Simulation summary

DFT (PBEsol) predicts that Li₂Ca₃Sr (P4mm) has a bulk modulus B of 16 GPa.
DFT (PBEsol) predicts that SnAu₄Sc (F4̄3m) has a bulk modulus B of 127 GPa.
MACE-MPA-0 (machine-learned potential) predicts that ZrHfO (P3m1) has a bulk modulus B of 177 GPa.
MACE-MPA-0 (machine-learned potential) gives Ag₅Co (P4/mmm) a bulk modulus B of 92 GPa.
MACE-MPA-0 (machine-learned potential) predicts that MoW₂Ta₃ (Cmm2) has a bulk modulus B of 279 GPa.
DFT (PBEsol) predicts that Te (Pm3̄m) has a bulk modulus B of 58 GPa. When Te (P3121) is measured, the bulk modulus is 23.3 GPa (298 K).
DFT (PBEsol) gives SrMgAg2 (R-3m) a bulk modulus B of 38 GPa.
DFT (PBEsol) gives In₂Zn₆N (Fm3̄m) a bulk modulus B of 86 GPa.
PET-MAD-S 1.6 (machine-learned potential) gives Zr₂HfLu (Cmmm) a bulk modulus B of 70 GPa.
PET-MAD-S 1.6 (machine-learned potential) gives CaLaIrZn (Amm2) a bulk modulus B of 58 GPa.
DFT (PBEsol) predicts that K₅PS (P4/mmm) has a bulk modulus B of 18 GPa.
DFT (PBEsol) predicts that Hf4CN2 (I4/mmm) has a bulk modulus B of 228 GPa.
DFT (r2SCAN) predicts that V₃TiC₄ (Pm3̄m) has a bulk modulus B of 304 GPa.
DFT (PBEsol) predicts that TaZrCN (P63mc) has a bulk modulus B of 285 GPa.
DFT (PBEsol) predicts that SnAg₂STe₂ (Cmc2₁) has a bulk modulus B of 48 GPa.
HISS predicts that GaZrSc₂C (P4/mmm) has a bulk modulus B of 127 GPa.